Simulation summary

crystal, symmetry, system, theory, remark, E_vac − E_CBM [eV]
Hg2Zn3Se4Te, No. 160, "(010) surface, slab thickness = 6.3 Å", DFT (PBEsol), -, 4.2
Na2CdTiO4, I-4, "(100) surface, 7.6 Å film", DFT-LDA, -, 4.0
SrBe2P2, No. 139, "(101) surface, slab thickness = 10.5 Å", LAK, -, 3.7
GaAl4N2As3, No. 160, "(11-20) surface, slab thickness = 3.7 Å", r2SCAN meta-GGA, "doubtful: the cells may differ in a second way, such as a distortion that only some of them made, so their differences needn't come from the stated change", 3.5
Ba2AuP, Fm-3m, "(110) surface, 13.8 Å film", DFT (PBEsol), -, 2.5
NaNiO2 (sodium nickel oxide), No. 14, "(010) surface, slab thickness = 6.0 Å", HSE06 hybrid DFT, -, 3.1
YVO3, Pnma, "(100) surface, 5.6 Å film", r2SCAN meta-GGA, -, 2.9
CsKS, No. 129, "(100) surface, slab thickness = 7.6 Å", MVS, -, 0.5
Zn5Se2Te3, No. 44, "(100) surface, slab thickness = 6.3 Å", DFT (PBEsol), -, 3.8
PaCl4 (protactinium tetrachloride), No. 141, "(110) surface, slab thickness = 8.8 Å", mTASK, -, 5.5
V2CdBr6, -, freestanding sheet, vdW-DF-cx, -, 3.3
AuSnInSe3, No. 63, "(010) surface, slab thickness = 13.9 Å", DFT-LDA, -, 4.1